{"formula": "rocksalt MgO with 1 Mg replaced by Be in a supercell of 16 formula units", "case": "R3m film in (001) orientation, strained 0% along both in-plane directions", "xc": "r2SCAN+rVV10", "remark": "not checked against measurements", "effective coordination number of Be": 3, "largest displacement of Be from its ideal site [Å]": 0.58, "largest displacement of O from its ideal site [Å]": 0.15}